Task: estimate the HSE06 result for Mg on Ti's site next to Mg on Ti's site in rutile TiO2 (P42/mnm) (charge -1, spin 1/2, about C1 symmetry, nucleus: Ti with 6 O at 1.80 to 2.16 Å, 2.16 Å from the atom with the most spin) (remark: this charge is never the stable one).
Answer: A_iso(⁴⁷Ti) 1.29 MHz, ⁴⁷Ti anisotropic hyperfine coupling b (A∥ = a + 2b) -0.05 MHz, e²qQ/h of ⁴⁷Ti -43.6 MHz, EFG asymmetry (V_xx − V_yy)/V_zz 0.31, spin density integrated over the atom's Voronoi cell -0.006 electrons and N_p↑ − N_p↓ in the atom's PAW sphere -0.001 electrons